First-principles data

Li4Pt3Zn2 [Cccm]
functional: r2SCAN+rVV10
formation energy per atom: -0.54 eV/atom

SbO(AsO4) [P2_12_12_1]
functional: HSE06
formation energy per atom: -1.28 eV/atom